Calculated properties

## ZnSnTe2, two-dimensional structure, biaxial in-plane strain ε = +1.5%
GGA-PBEsol results
direction-averaged hole mass m_h (harmonic mean): 0.788 m_0
E_strain: 3.023 meV/atom
avg. in-plane σ_2D (tension > 0): 0.906 N/m

## ordered Hf0.75Zr0.25O2 (P-4m2)
mBJ results
direction-averaged hole mass m_h (harmonic mean): 1.512 m_0

## Al3PAsSb (Cm)
DFT-LDA results
remark: doubtful
direction-averaged hole mass m_h (harmonic mean): 0.412 m_0

## ordered Sc0.5In0.5N (C2/m), (001) biaxial strain, ε_∥ = -2.25%, ε_⊥ = 0
GGA-PBEsol results
direction-averaged hole mass m_h (harmonic mean): 0.536 m_0
mean biaxial stress (tension positive): -12.05 GPa

## monoclinic hafnium(IV) oxide, +3.6% shear deformation between [001] and [010]
GGA-PBE results
direction-averaged hole mass m_h (harmonic mean): 2.463 m_0
E_strain: 4.285 meV/atom
τ_shear: 3.235 GPa

## VCu2KSe4 (Ama2), -3% isotropic strain within the (100) plane
GGA-PBEsol results
direction-averaged hole mass m_h (harmonic mean): 0.935 m_0

## LaYO3 (R-3c)
PW91 results
direction-averaged hole mass m_h (harmonic mean): 0.928 m_0

## HfZr2O6 (P-3m1), under 5 GPa
r2SCAN meta-GGA results
direction-averaged hole mass m_h (harmonic mean): 0.709 m_0

## sodium metaniobate (NaNbO3) (Amm2), -3% uniaxial strain parallel to [010]
GGA-PBEsol results
remark: doubtful
direction-averaged hole mass m_h (harmonic mean): 1.606 m_0

## Al2B2N3As (Pmm2), under 6 GPa
GGA-PBEsol results
direction-averaged hole mass m_h (harmonic mean): 0.301 m_0

## matlockite (PbFCl) (P4/nmm), under 2 GPa
GGA-PBE results
remark: doubtful
direction-averaged hole mass m_h (harmonic mean): 0.953 m_0

## bismuth orthoniobate (BiNbO4) (P-4m2)
GGA-PBE results
direction-averaged hole mass m_h (harmonic mean): 0.678 m_0

## high quartz (silicon(IV) oxide)
PBE+D3 results
remark: doubtful
direction-averaged hole mass m_h (harmonic mean): 2.822 m_0

## ordered Cd0.5Zn0.5S (P3m1), (10-10) biaxial strain, ε_∥ = +2.4%, ε_⊥ = 0
GGA-PBE results
direction-averaged hole mass m_h (harmonic mean): 0.457 m_0
E_strain: 10.00 meV/atom
mean biaxial stress (tension positive): 3.030 GPa

## MnCl2 (C2/m), +3% shear strain between [010] and [100]
DFT-LDA results
remark: doubtful
direction-averaged hole mass m_h (harmonic mean): 1.931 m_0

## HfZrO4 (Pc)
GGA-PBEsol results
remark: doubtful
direction-averaged hole mass m_h (harmonic mean): 2.640 m_0

## ordered Ga0.125Al0.875P (Pm), -2% uniaxial strain parallel to [010]
optB88-vdW results
direction-averaged hole mass m_h (harmonic mean): 0.425 m_0

## Ge2Sc2SeTe4 (Cm)
GGA-PBEsol results
direction-averaged hole mass m_h (harmonic mean): 0.147 m_0
G_H: 28.97 GPa
polycrystalline Young's modulus (Hill): 71.28 GPa
Poisson's ratio (Hill): 0.230
polycrystalline longitudinal sound velocity: 3.825 km s⁻¹

## SnCaO2 (P4mm)
GGA-PBE results
remark: doubtful
direction-averaged hole mass m_h (harmonic mean): 1.070 m_0

## HfTiO4 (P21/c)
GGA-PBE results
direction-averaged hole mass m_h (harmonic mean): 2.842 m_0

## GeSi2N4 (Pm), +2.4% isotropic strain within the (001) plane
GFN1-xTB (tight binding) results
direction-averaged hole mass m_h (harmonic mean): 1.937 m_0
E_strain: 11.30 meV/atom
mean biaxial stress (tension positive): 6.358 GPa

## calcium difluoride (CaF2) (Fm-3m), +0.5% isotropic strain within the (111) plane
r2SCAN meta-GGA results
direction-averaged hole mass m_h (harmonic mean): 1.983 m_0
E_strain: 0.280 meV/atom
mean biaxial stress (tension positive): 0.682 GPa

## ordered Sn0.5Si0.5O2 (P2_1/c), (001) biaxial strain, ε_∥ = +2.4%, ε_⊥ = 0
GGA-PBEsol results
direction-averaged hole mass m_h (harmonic mean): 1.484 m_0
E_strain: 15.91 meV/atom
mean biaxial stress (tension positive): 10.64 GPa

## ordered LaGa0.5Al0.5O3 (C2/m), +1% isotropic strain within the (001) plane
DFT-LDA results
remark: doubtful
direction-averaged hole mass m_h (harmonic mean): 1.512 m_0